compound & symmetry & case & functional & result \\
\hline
W$_4$MoC$_5$ & P$\bar{6}$m2 & O$_\text{C}$ (site 1 of 3), 2.86% O & r2SCAN & density of states within about 0.4 eV of the Fermi level 0.121 states/eV per atom \\
V$_2$Pt$_2$SSe$_7$ & Pm & Te$_\text{Se}$ (site 2 of 7), 1 in 14 & BEEF-vdW & density of states within about 0.4 eV of the Fermi level 0.420 states/eV per atom; spin polarisation near the Fermi level 52.75 %; net spin moment of the cell 3.846 μB; largest spin moment on one atom 1.152 μB \\
Ti$_3$Pd & Pm$\bar{3}$n & - & r2SCAN+SOC & density of states within about 0.4 eV of the Fermi level 1.244 states/eV per atom \\
CrRh$_3$ & Pm$\bar{3}$m & Pt$_\text{Rh}$, 4.17% Pt & OFR2 & density of states within about 0.4 eV of the Fermi level 1.059 states/eV per atom; spin polarisation near the Fermi level 26.90 %; net spin moment of the cell 12.19 μB; largest spin moment on one atom 2.346 μB \\
BaPd$_3$Ga$_4$ & P4/mmm & Ba$_\text{i}^{0}$, 32-atom cell & SOGGA & density of states within about 0.4 eV of the Fermi level 0.469 states/eV per atom \\
CrPd$_{12}$Sn$_3$ & P4/mmm & - & r2SCAN & density of states within about 0.4 eV of the Fermi level 0.632 states/eV per atom; spin polarisation near the Fermi level 30.48 %; largest spin moment on one atom 3.504 μB \\
HfZr$_3$TiN$_5$ & I4mm & O$_\text{N}$ (next to 4 Hf and 2 Zr), 1 in 25 & HSE06 & density of states within about 0.4 eV of the Fermi level 0.303 states/eV per atom \\
Ti$_6$Pt$_7$Al$_{16}$ & Fm$\bar{3}$m & In$_\text{Al}$ (13-fold site), 1 in 16 & HSE06 & density of states within about 0.4 eV of the Fermi level 0.230 states/eV per atom \\
MgTi$_4$N$_5$ & Immm & V$_\text{N}^{0}$ (site 2 of 3), 50-atom cell & PBEsol & density of states within about 0.4 eV of the Fermi level 0.319 states/eV per atom \\
Zr4Bi3 & I-43d & neutral Bi vacancy, 28-atom cell & PBEsol & density of states within about 0.4 eV of the Fermi level 0.790 states/eV per atom \\
ZrTi$_5$O$_8$ & Cmmm & - & PBEsol & density of states within about 0.4 eV of the Fermi level 0.385 states/eV per atom; energy of mixing from Ti3O4 and Zr3O4 in the I4/mmm structure 19.18 meV/atom \\
γ-trititanium pentoxide & C2/c & Pt$_\text{Ti}$ (site 2 of 2), 1 in 12 & r2SCAN & density of states within about 0.4 eV of the Fermi level 0.474 states/eV per atom \\